L11 PtCo (112̄0) surface, 5.3 Å thin film by PBEsol => work function Φ 4.98 eV
orthorhombic InCdAg (110) surface (Fmmm), 4.7 Å thin film by AM05 => work function Φ 3.84 eV
In2GaTe2Se (P3m1), (11-20) surface, 8.4 Å film by revPBE => work function Φ 4.14 eV
tetragonal PdCo₂ (110) surface (I4/mmm), 9.4 Å thin film by PBE => work function Φ 4.79 eV